Calculated properties

With ωB97M-V/SMD//B3LYP-D4 with no outer waters, we obtain for the dication [Ru(C6H5O2)(H2O)4]²⁺ in water (octahedral, doublet, ligand bound by 1 phenolic O and 1 phenolic OH, protonated at coordinated phenolic O; ligand, in any protonation state: catecholate) a Wiberg bond order from Ru to the ligand's phenolic O of 0.72, a Wiberg bond order from Ru to the ligand's phenolic OH of 0.31, a minimum Ru–water Wiberg bond order of 0.30 and a Ru–H₂O Wiberg bond order (highest value) of 0.37.